* Si-doped monoclinic Hf<sub>0.5</sub>Zr<sub>0.5</sub>O<sub>2</sub> (P21/c) with 3.12% of cation sites doped and uncompensated O vacancies on 3.12% of O sites, 0 GPa, Zr<sub>16</sub>Hf<sub>15</sub>SiO<sub>62</sub> quasirandom supercell, single configuration: r²SCAN (remark: not checked against measurements) shortest edge of the pseudocubic cell 5.143 Å, middle edge of the pseudocubic cell 5.194 Å, longest edge of the pseudocubic cell 5.311 Å
* reaction between adsorbed acetylacetonate and adsorbed atomic oxygen forming CH<sub>3</sub>C(O)CHC(CH<sub>2</sub>)O* and OH* on Co(0001), acac: acetylacetonate: harmonic transition-state theory on r2SCAN+rVV10//rev-vdW-DF2 (remark: the same calculation in rev-vdW-DF2 missed its lab check on barriers; the barrier may be too low, as DFT didn't follow the whole path) log10 of the forward rate constant in s⁻¹ (200 °C, per site at unit coverages) 3.3, log10 of the forward rate constant in s⁻¹ (300 °C, per site at unit coverages) 5.0, log10 of the forward rate constant in s⁻¹ (400 °C, per site at unit coverages) 6.2, log10 of the backward rate constant in s⁻¹ (300 °C, per site at unit coverages) 5.1
* w-AlN:Sc with Sc at 27.1% of cation sites, (0001) film, biaxial strain ε = -1%, one quasi-random cation arrangement in an Al<sub>35</sub>Sc<sub>13</sub>N<sub>48</sub> cell: GGA-PBEsol (remark: the same calculation in r2SCAN+rVV10 missed its lab check) electromechanical coupling kt² 13.3 %
* HfSiO<sub>4</sub> glass, one H2O molecule, most favorable site in one cell, center to nearest glass atom 2.46 Å before insertion, shortest contact after insertion 1.72 Å for H–O, no thermal motion: r2SCAN+rVV10 (remark: a learned potential made the glass; for the intact gas, which may also react with the glass) harmonic wavenumber of the guest with the glass held still (highest mode) 3590 cm-1, harmonic wavenumber of the guest with the glass held still (2nd highest mode) 3090 cm-1, harmonic wavenumber of the guest with the glass held still (3rd highest mode) 1630 cm-1, harmonic wavenumber of the guest with the glass held still (4th highest mode) 930 cm-1, harmonic wavenumber of the guest with the glass held still (5th highest mode) 770 cm-1, harmonic wavenumber of the guest with the glass held still (6th highest mode) 430 cm-1